Simulation summary

Calculations on Y$_{4}$Hf$_{3}$ [I4/mmm] (+3% biaxial strain in the (001) plane, other dimensions held) with PET-OMat-S (machine-learned potential) yield an energy relative to the unstrained cell of 16.14 meV/atom and a mean in-plane stress, positive in tension of 2.974 GPa.
Calculations on Mn$_{3}$Ge [Pm-3m] (spins parallel) with HSE06 yield a net magnetic moment of 2.38 μB per atom. As measured, Mn3Ge (D0_22, I4/mmm) has a saturation moment per atom of 0.23 μB (298 K, composition Mn3.4Ge).
Calculations on Eu$_{5}$Pb$_{2}$P$_{6}$ [Pbam] with PBE+U yield a largest spin moment on one atom of 6.720 μB.
With PET-OMAD-S (machine-learned potential), we obtain for cherepanovite (RhAs) (-1.6% uniaxial strain along [001]) an energy relative to the unstrained cell of 1.706 meV/atom and a uniaxial stress, positive in tension of -2.200 GPa.